According to rev-vdW-DF2, Rh5SiZn4 (110) in P4/mmm, no. 123 (t_film = 4.2 Å) (remark: doubtful) has a density of electronic states g(E) within roughly 0.2 eV on either side of the Fermi level of 1.125 states/eV per atom.
According to DFT-r2SCAN, S7Sn3TeTi in P3m1, no. 156 has a density of electronic states g(E) within roughly 0.4 eV on either side of the Fermi level of 0.267 states/eV per atom.
According to DFT-HSE06, K2PbSSe (010) in P2_1/m, no. 11 (t_film = 8.6 Å) has a surface formation energy of 0.15 J/m^2.
According to DFT-PBEsol, a (100)-oriented film of Rh7V3 (film thickness ~13 Å, {110}-oriented with respect to the parent cubic axes, Co in place of the outermost Rh) (remark: doubtful) has a density of electronic states g(E) within roughly 0.2 eV on either side of the Fermi level of 0.946 states/eV per atom, a spin polarisation of the electronic states near the Fermi level of -16.47 % and a largest on-site spin moment of 1.228 μ_B.
At the HISS+SOC level, Pd2Sc3Zn3 (10-10) in P-62m, no. 189 (t_film = 6.0 Å) (remark: doubtful) shows a density of electronic states g(E) within roughly 0.2 eV on either side of the Fermi level of 0.686 states/eV per atom.
According to DFT-r2SCAN, the neutral B interstitial in MoSe8V3 in Pm, no. 6 (24-atom supercell) (remark: doubtful) has a density of electronic states g(E) within roughly 0.4 eV on either side of the Fermi level of 0.344 states/eV per atom, a spin polarisation of the electronic states near the Fermi level of -12.22 %, a total spin magnetic moment of the cell of 2.51 μ_B and a largest on-site spin moment of 1.285 μ_B.
At the vdW-DF2 level, a neutral Ti monovacancy in Hf2Si2Ti in P4/mbm, no. 127 (relative to the pure elements, supercell of 30 atoms) (remark: doubtful: it includes the strain energy of another functional's geometry) shows a ΔE_f of 2.23 eV.
At the DFT-HSE06 level, the (100) surface of BaRu2Ge2 in Fddd (7.9 Å film) shows a calculated VBM–CBM gap of 0.00 eV.
At the DFT-HSE06 level, a neutral Sc self-interstitial in IO6PbSc in P312, no. 149 (relative to the pure elements, supercell of 27 atoms) (remark: doubtful: it includes the strain energy of another functional's geometry) shows a ΔE_f of -4.84 eV.
At the DFT-r2SCAN level, neutral antisite Sb on the Sn sublattice in MnO8SbSn2 in Cmmm, no. 65 (24-atom supercell) shows a density of electronic states g(E) within roughly 0.4 eV on either side of the Fermi level of 0.093 states/eV per atom, a spin polarisation of the electronic states near the Fermi level of 91.08 %, a total spin magnetic moment of the cell of 8.983 μ_B and a largest on-site spin moment of 3.935 μ_B.
At the DFT-r2SCAN level, a neutral C vacancy in Ti2VCN2 in I4/mmm (30-atom cell, from the pure elements) shows a ΔE_f of 0.34 eV.
At the DFT-PBEsol level, AlSbTe3 (010) in P2_1/m, no. 11 (t_film = 4.0 Å) shows an electron affinity (EA) of 3.84 eV.